DFT results

Formula	Symmetry	Case	Functional	Remark	¹⁸¹Ta isotropic hyperfine constant a [MHz]
o-HfO₂	Pca2₁	Ta-Sc pair (Ta(Hf)–Sc(Hf)), charge +1, spin 1/2, about C1 symmetry, nucleus: Ta with 7 O at 1.89 to 2.21 Å, part of the defect, 3.48 Å from the atom with the most spin	DD-PBE0 on HSE06 geometries	transition-metal guests' couplings missed their lab check; the PAW potential made test molecules' isotropic parts too large; the electron may be partly the host's own; the isotropic part lacks core polarization	-0.99
monoclinic ZrO2	P21/c	Cl on O's site next to Ta on Zr's site, charge 0, spin 1, on the O site with 3 Zr at a mean 2.09 Å, about C1 symmetry, nucleus: Ta with 6 O at 2.10 to 2.22 Å and 1 Cl at 2.36 Å, part of the defect and with the most spin	HSE06	transition-metal guests' couplings missed their lab check; much of the isotropic part may be the PAW potential's error; the PAW potential made test molecules' isotropic parts too large; the orbital term is left out, and may be large; the isotropic part lacks core polarization; in a test radical the isotropic part was over 25% off the all-electron value	-372